DFT results

## the reactant complex of the gas-phase reaction Si(CH3)3(NHSi(CH3)3) + B(OH)(OSiH3)2 → Si(CH3)3(OB(OSiH3)2) + Si(CH3)3(NH2), singlet; second reactant: a molecular model of boron's hydroxyl; surface modeled: silica
ωB97X-D3(BJ) results
Si-N bond length (bond that breaks during the reaction): 1.75 angstrom
silicon-nitrogen bond order from Mayer analysis for the bond that the reaction breaks: 0.99
H-O bond length (bond that breaks during the reaction): 0.99 angstrom
hydrogen-oxygen bond order from Mayer analysis for the bond that the reaction breaks: 0.84
silicon–oxygen distance for the bond that the reaction forms: 3.66 angstrom
bond order (Mayer) of the Si–O bond formed on going from reactants to products: 0.02

## fourth transition state in the aqueous cleavage of the Si-N bond of Si(NH2)2(OH)-NHSiH3 (a cluster model of silicon nitride) by water (helped by NH3), 3 further explicit waters, etchant at 1 mol/L, associative path; at this point: H transfer
B3LYP-D4/C-PCM results
r(Si–N_leaving): 2.067 angstrom
imaginary-mode frequency νi (magnitude): 657 cm⁻¹

## first intermediate in the aqueous cleavage of the Si-N bond of Si(OH)2-NH in the ring Si(OH)2NH(SiH2NH)3 (a cluster model of silicon nitride) by HF, 3 further explicit waters, etchant at 1 mol/L, associative path; at this point: adduct
B3LYP-D4/C-PCM results
r(Si–N_leaving): 1.749 angstrom
length of the new Si-F bond: 1.712 angstrom
angle between the newly bound group and the leaving group at the reaction center: 92 degrees

## third intermediate in the aqueous cleavage of the Si-N bond of Si(NH2)3-N(CH3)SiH3 (a cluster model of SiCN) by water (helped by H3PO4), 3 further explicit waters, etchant at 1 mol/L, associative path; at this point: adduct
B3LYP-D4/C-PCM results
r(Si–N_leaving): 1.719 angstrom
length of the new Si-O bond: 1.635 angstrom
angle between the newly bound group and the leaving group at the reaction center: 123 degrees